{"formula": "NaLuS2", "sg": "R-3m", "case": "+3% biaxial strain in the (0001) plane, other dimensions held", "xc": "r2SCAN meta-GGA", "⟨d_NN⟩ [Å]": 2.786, "min. S–1NN distance [Å]": 2.728, "maximum distance from S to its first-shell neighbors [Å]": 2.962}
{"formula": "tetragonal ordered Sn₀.₅Ge₀.₅Te", "sg": "#123", "xc": "DFT (PBEsol)", "volume [Å³/atom]": 28}
{"formula": "Mg2ZnSSe2", "sg": "Imm2", "xc": "r2SCAN+SOC", "volume [Å³/atom]": 24}
{"formula": "rhombohedral KTlSn₂Br₆", "sg": "#146", "xc": "r2SCAN meta-GGA", "remark": "doubtful: it relaxed to a cell whose proportions differ from the given one's by over 8%", "heat of formation [eV/atom]": -1.2}